Al(NMe2)3 adsorbed on bare W(110), coverage 0.88 per nm², intact / r2SCAN+rVV10 / shortest adsorbate–surface Al–W distance: 2.65 Å / shortest adsorbate–surface N–W distance: 2.37 Å / maximum change in Al–N bond length upon adsorption: 0.141 Å / maximum change in C–N bond length upon adsorption: 0.027 Å